## monoclinic HfO2 (P2_1/c, #14), pair made of Cu in an interstitial position and a Ca-for-Hf substitution, charge 0, spin 1/2, about C1 symmetry, nucleus: O with 1 Cu at 1.94 Å and 3 Hf at 2.15 to 2.21 Å, 1.94 Å from the atom with the most spin
DFT-HSE06 results
smallest-magnitude principal value of the ¹⁷O hyperfine tensor: -26.2 MHz
intermediate-magnitude principal value of the ¹⁷O hyperfine tensor: -26.4 MHz
largest-magnitude principal value of the ¹⁷O hyperfine tensor: -72.4 MHz
core spin-polarisation contribution to A_iso(¹⁷O): 12.1 MHz

## Ir (Fm-3m), solute Mn on the (111) surface, unreconstructed, with the B step (close-packed, with a triangular microfacet), on the vicinal (332) surface with terraces 12.5 Å wide, one Mn per 8.1 Å of step, with Mn attached to the step as an adatom
DFT-PBEsol results
local magnetic moment on Mn: 3.7 μB

## an O vacancy with added 2 F near the interface of amorphous ZrO2 on amorphous SiO2, 1.2 Å into the amorphous ZrO2 from interface 1
DFT-HSE06 results
remark: one site in one model; the defect moves or rebonds away from this site; a lower structure may be missing; not checked against measurements
passivation reaction energy at the midgap Fermi level of amorphous ZrO2, chemical potential set by F2 molecules (negative if exothermic): -6.50 eV
ΔE_rxn for passivation from 2 HF releasing H2 (exothermic negative), at mid-gap EF of amorphous ZrO2: -0.69 eV

## orthorhombic TiSi (Pnma, #62), Re-for-Si substitution, Δμi ≤ 0 and vacancy E_f ≥ 0 as the only bounds on the rich limits, no limits from other compounds
optB86b-vdW on r2SCAN geometries results
remark: not checked against measurements
Re impurity formation energy in the Ti-rich limit, referenced to bulk Re: 0.86 eV
Re impurity formation energy in the Si-rich limit, referenced to bulk Re: 2.40 eV

## MgZn7Se8 (F-43m), Mn on Zn's site, an ordered alloy, on the 4b site with 4 Se neighbours at a mean 2.47 Å
DD-RSH-CAM results
shortest Mn–Se separation, defect charge 0: 2.55 angstrom
off-centre displacement of the Mn atom at charge 0: 0.01 angstrom

## amorphous multicomponent oxide with In, Ga and Zn cations in a mole ratio of 1:3:6, O atom (neighbours Ga at 1.86 Å (which has 4 O), Ga at 1.89 Å (4 O), In at 2.17 Å (7 O); 3.36 Å from the defect) at an O vacancy (charge +2; the missing O was bonded to 1 Ga and 2 Zn; nearest metals Zn at 2.3 Å, Zn at 2.4 Å, Zn at 2.9 Å, Ga at 3.0 Å and Ga at 3.1 Å), broadened by 1 eV, energy scale aligned to the experimental peak of ZnO
LAK with a full core hole on r2SCAN geometries results
remark: such values missed their lab check; a learned potential made the glass; includes a lasting rearrangement of the glass
O K-edge XANES onset energy at σ = 0.25 Mb: 532.73 eV
center of gravity of the O K-edge absorption from 528 to 548 eV: 538.45 eV
energy position of peak 1 of 3 in the O K-edge X-ray absorption near-edge structure: 534.6 eV
O K-edge XAS peak position (peak 2 of 3): 538.5 eV
hν at O K-edge XAS peak 3 of 3: 546.2 eV

## hexagonal Laves phase YOs2, no grain boundaries, completely diffuse surface scattering, orientation average
PBEsol + a Boltzmann size-effect model results
remark: not checked against measurements; its bulk resistivity comes from a calculation that missed its lab check; the phonons aren't converged; the lattice has imaginary phonons at 295 K in one or more functionals; the mean free path is too short for Boltzmann transport to be reliable
295 K resistivity of a square nanowire, 5 nm × 5 nm cross-section: 95.2 uOhm cm
295 K resistivity of a square nanowire, 10 nm × 10 nm cross-section: 83.9 uOhm cm
295 K resistivity of a square nanowire, 20 nm × 20 nm cross-section: 78.6 uOhm cm
295 K resistivity of a square nanowire, 50 nm × 50 nm cross-section: 75.5 uOhm cm

## α-AlF3(01-12) carrying one AlF3 adspecies, reaction Al(CH3COO)* + 2 F* → AlF2(CH3COO)(g) at the added Al atom (originally bonded to 5 F), 1.92 nm² surface cell
RPBE//r2SCAN+rVV10 results
remark: not checked against measurements; a state may be metastable
ΔE_des of the etch product: 1.64 eV

## amorphous GaZnO_x (Ga/Zn = 1/1), Ga atom (neighbours O at 1.82, 1.83 and 1.88 Å; H at 1.63 Å; nearest metal Ga at 3.03 Å; 1.63 Å from the defect) at an O vacancy holding one H (charge -1; as H on metal; the missing O was bonded to 1 Ga and 2 Zn; nearest metals Ga at 1.7 Å, Zn at 2.0 Å, Zn at 2.3 Å, Zn at 2.8 Å and Ga at 3.6 Å)
DFT-r2SCAN results
remark: such values missed their lab check; a learned potential made the glass; it may ionize in a larger cell; metals trap two of the electrons; the sign means little, as η is near 1
⁷¹Ga QCC (C_Q): -9.2 MHz
asymmetry ηQ of the quadrupole coupling tensor: 0.97

## t-PbZr0.5Ti0.5O3(001) (space group P4mm) between TiN(001) electrodes in short circuit, 17 cation planes thick, ending in PbO, ordered alloy, rock-salt TiN strained to fit the film, abrupt single-domain model, planes counted from the interface that the polarization points away from
r2SCAN+rVV10 results
remark: not checked against measurements; the electrode is strained by up to 5.5%
layer-projected DOS at the Fermi energy, cation layer 13: 0.0011 per eV per cation
layer-projected DOS at the Fermi energy, cation layer 14: 0.0016 per eV per cation
layer-projected DOS at the Fermi energy, cation layer 15: 0.030 per eV per cation
layer-projected DOS at the Fermi energy, cation layer 16: 0.016 per eV per cation
layer-projected DOS at the Fermi energy, cation layer 17: 0.54 per eV per cation

## amorphous gallium zinc oxide (Ga:Zn = 1:2 in atomic ratio) with interstitial chlorine, site where it sits as a chloride ion in charge state -1, Cl bonded to two Zn atoms at 2.31 and 2.33 Å, EF at the CBM, relative to ½Cl2
HISS results
remark: a learned potential made the glass; not checked against measurements; one site in one model; includes a lasting rearrangement of the glass
energy of formation for charge state -1: -2.74 eV

## zinc-blende GaAs (F-43m), N on As's site next to Sn on Ga's site, charge -1, atom: N with 3 Ga at 1.93 to 1.94 Å, part of the defect
PBEsol ΔSCF on r2SCAN geometries results
remark: such values missed their lab check; one k-point can split like atoms by about 0.3 eV; less sure, as charge may have moved towards the hole
ΔEB(N 1s) relative to N_As (q = 0): -1.51 eV

## cubic PtAl2 (Fm-3m, #225), CaF2-type, under pure shear stress on (001) along [110]
DFT-r2SCAN results
remark: past the first instability in r2SCAN
strain energy at 31.5% shear strain: 213.1 meV atom⁻¹
strain energy at 35% shear strain: 260.8 meV atom⁻¹
strain energy at 38.5% shear strain: 316.9 meV atom⁻¹
strain energy at 42% shear strain: 380.5 meV atom⁻¹
strain energy at 42.9% shear strain: 396.7 meV atom⁻¹

## hexagonal MoC (P-6m2, #187), Mn-for-C substitution
optB86b-vdW on r2SCAN geometries results
remark: not checked against measurements
Mn impurity formation energy, referenced to bulk Mn and diamond: 4.35 eV

## amorphous Ga-Zn oxide (Ga:Zn = 2:1), O atom (bonded to 3 Ga and 1 Zn; 3.75 Å from the defect) at interstitial H (charge -1; as a hydroxyl; nearest metals Ga at 2.5 Å, Zn at 2.5 Å, Zn at 2.5 Å, Zn at 2.6 Å and Ga at 2.7 Å)
DFT-r2SCAN results
remark: such values missed their lab check; a learned potential made the glass; metals trap two of the electrons; includes a lasting rearrangement of the glass
nuclear quadrupole coupling constant C_Q of ¹⁷O: -2.42 MHz
asymmetry ηQ of the quadrupole coupling tensor: 0.82

## NH2-terminated α-cristobalite SiO2(101) (4.9 NH2/nm²), C atom (in C4H10AlO; bonded to H, O and 2 C) of the adsorbed product of the step N-H* + AlMe2(OiPr) → N-AlMe(OiPr)* + CH4, adsorbate coverage of 0.61 per nm²
HSE06 ΔSCF on r2SCAN+rVV10 geometries results
remark: not checked against measurements; one of several forms of this termination; the surface is metastable, as it has a lower form; the product may have lower forms
C 1s BE shift from gas-phase DMAI (reference atom: C bonded to H, O and 2 C): -1.50 eV

## SnS-structured monolayer PbS, with no polar displacement, on its own relaxed lattice
DFT-r2SCAN results
remark: not checked against measurements; it has no polar well
E − E_polar: 0.00 meV per 4-atom cell

## C on O's site near the interface of amorphous SiO2 on amorphous InGaZnO4, 1.7 Å into the amorphous InGaZnO4 from interface 1
TASK results
remark: one site in one model; a metastable level in HSE06; the same calculation in HSE06 missed its lab check
0/-1 CTL referenced to the VBM of amorphous InGaZnO4: 1.45 eV

## W(001)/o-Hf0.5Zr0.5O2/W(001) heterostructure with excess O at an areal density of 6.0 nm⁻², O atom (bonded to 2 W at 2.19 to 2.20 Å and 2 Hf at 2.23 to 2.25 Å; 2.6 Å from the defect's centre; 1.6 Å into the orthorhombic Hf0.5Zr0.5O2 from the electrode's outer plane that the polarization points away from) at an O vacancy (1.4 Å outside the electrode's outer plane that the polarization points away from) in a stack
LAK ΔSCF on r2SCAN geometries results
remark: atoms' shifts narrowly missed their lab check; one small model of the interface; the stack has a lower, rebuilt form; atoms move off their sites; the defect has rebonded away from its first site; the oxide's binding energies are probably too high
O 1s BE (vs. EF, calibrated to one measured line): 530.30 eV

## CuAu-I ordered InGaAs2 (P-4m2, #115), pair made of a Ga vacancy and a S-for-As substitution, In and Ga in alternate (001) planes (the real alloy is mostly random), charge -2, Cs symmetry, local vibrational mode: the highest of 2, mainly a stretch of Ga-S
PBEsol at r2SCAN's lattice results
vibrational wavenumber in the harmonic approximation using a cell with 64 sites and a single k point: 283 cm-1

## amorphous In-Ga-Zn oxide (In:Ga:Zn = 1:3:2), 12 O atoms (those within 4 Å of the defect) at interstitial H (charge -1; as H on metal; nearest metals Zn at 1.8 Å, In at 2.0 Å, Zn at 2.6 Å, Ga at 2.8 Å and Ga at 2.9 Å)
DFT-r2SCAN results
remark: not checked against measurements; a learned potential made the glass; usually not the lowest form at this charge; without the cell's charged background, about 0.2 eV higher per unit of positive charge
initial-state contribution to the mean oxygen 1s binding-energy shift from the same atoms in the absence of the defect: -0.26 eV

## reaction MoCp(CO)2(NO)* → Mo(CO)2(NO)* + (Cp)* on Mo(321) precovered with 10.8 H per nm², surface cell area 1.67 nm²
r2SCAN+rVV10//rev-vdW-DF2 results
remark: the same calculation in rev-vdW-DF2 missed its lab check on clean surfaces' barriers; the barrier may be far too high, as the path may not begin at the reactant's lowest pose; only an estimate, as no saddle converged
TS energy vs. gas-phase reactant: -2.50 eV

## interstitial B at the metastable form of the coincidence interface of RuAl(110) with O-terminated α-quartz SiO2(0001), one solute atom per 1.26 nm², matched at 10:6 surface cells, rotated by 0°, SiO2 strained by 1.1% and -1%
DFT-r2SCAN results
remark: this method missed its lab check; an idealized interface, with no sites tried inside the SiO2; the partner has distorted; the clean interface may be only metastable; it's nearly two separate defects in one place; may depend strongly on the coverage; may not be fully relaxed; the host has moments that may be an artifact; the interface was relaxed in a higher electronic state; the conductor would break within itself first; the fracture surfaces are metastable; the bare oxygen-rich face may have a lower form
free-surface minus interface segregation energy per solute atom (Rice-Wang, negative = embrittling), with the solute on the RuAl fracture surface: -0.01 eV
change in ideal work of separation per unit area on solute segregation, solute remaining on the RuAl surface: 0.00 J m⁻²

## hydroxylated bixbyite In2O3(111) (3.4 bridging OH nm⁻²), reaction O-In(acac)2* + H2O → O-In(OH)(acac)* + Hacac (co-reactant's ligand exchange; following O-H* + In(acac)3 → O-In(acac)2* + Hacac; the grafted In is bonded to one O and one OH of the surface), 1.78 nm² surface cell
rev-vdW-DF2//r2SCAN+rVV10 results
remark: not checked against measurements
adsorption energy prior to reaction, negative for binding: -1.11 eV
E_rxn (separated products vs. separated reactants): 1.02 eV
energy of the separated products relative to the separated reactants, at the best site found: 0.83 eV
reaction energy to the adsorbed product state, referenced to the separated reactants, before desorption: -0.23 eV
E_des (product): 1.25 eV

## F diffusion into the Si-terminated (112) surface of tetragonal MoSi2, initial state: most stable surface site, final state: most stable subsurface site down to 2.15 Å, moving atom: the most weakly adsorbed of 8 F per cell (9.7 nm⁻²), others remain adsorbed
BEEF-vdW on rescaled rev-vdW-DF2 geometries results
remark: not checked against measurements; a whole plane shifted sideways, so it may depend on the slab's size; a lower route may have been missed
effective barrier for the overall process, ZPE not included: 5.98 eV

## W monomer on Cu(111) with a quarter of the first-layer atoms replaced by Pt
r2SCAN+rVV10 results
remark: this method missed its lab check on metal adatoms; the adatom is metastable, as it's lower once it enters or rearranges the surface; the added element's arrangement is assumed
E_ads (vs. isolated atom, negative = bound): -3.464 eV

## bare, distorted (100) surface of cubic TaN, N atom (bonded to 3 C, and to Ta of the surface) of intact adsorbed NMe3, adsorbate coverage of 0.65 per nm²
r2SCAN ΔSCF on r2SCAN+rVV10 geometries results
remark: its lab check passed, but had no case like this; the thin slab distorts; the surface is metastable, as it has a lower form; the slab is probably too thin, so it may be 0.4 eV off
initial-state N 1s chemical shift referenced to the substrate signal: 1.31 eV

## gaseous Ga(NMe3), name: (trimethylamine)gallium
binary-encounter-Bethe (BEB) theory on G0W0 levels//ωB97X-D3(BJ) results
remark: not checked against measurements
electron-impact total ionization cross section (TICS) at 8 eV: 1.88 Å²
electron-impact total ionization cross section (TICS) at 10 eV: 2.85 Å²
electron-impact total ionization cross section (TICS) at 12 eV: 3.77 Å²
electron-impact total ionization cross section (TICS) at 15 eV: 5.25 Å²
electron-impact total ionization cross section (TICS) at 20 eV: 8.32 Å²
electron-impact total ionization cross section (TICS) at 30 eV: 12.6 Å²

## alpha-Al2O3 (R-3c), Bi on Al's site, net spin 1 μB at charge -1 and 0 μB at charge -2
DFT-HSE06 results
ε(-/2-) − Ev: 7.23 eV
Ec − ε(-/2-): 0.89 eV

## atomic F on the Al-terminated θ-CuAl2(001) surface, 1.4 × 10¹⁴ F atoms/cm², lowest-energy position
rev-vdW-DF2 results
remark: not fully relaxed
max. host atom displacement: 0.43 angstrom
elastic strain energy stored in the host lattice: 0.15 eV

## Al(C2H5)I* → AlI* + C2H5* on D0₂₃ ZrAl3(110) (Al-terminated)
r2SCAN+rVV10//rev-vdW-DF2 results
remark: this method puts whole depositions too far uphill
ΔE of reaction with adsorbates at infinite separation: 0.40 eV

## ZnF2(110) with one added ZnF2 unit, reaction Zn(Me2amd)* + F* + H(Me2amd)(g) → Zn(Me2amd)2* + HF(g) (Me2amd = N,N'-dimethylacetamidinate) at the added Zn atom (originally bonded to 5 F), 1.65 nm² cell
RPBE//r2SCAN+rVV10 results
remark: not checked against measurements
reaction energy of the ligand's uptake: 0.47 eV